First-principles data

Q: What does DFT-LDA give for a TaTiSi4(110) slab (F222) (8.3 Å film)?
A: The work function is 4.43 eV.

Q: What does rVV10 give for a Ta(001) slab (Im-3m) (11.5 Å film)?
A: The work function is 4.16 eV.
As measured, it has a work function of 4.15 eV (single crystal, (001) face).

Task: estimate the DFT-LDA result for a free-standing 2D crystal of NiCaPI (R3m) (3 layers) (remark: doubtful).
Answer: work function 5.60 eV

Task: estimate the DFT (r2SCAN) result for an AlMoSi(0001) slab (P3_212) (11.0 Å film).
Answer: work function 4.10 eV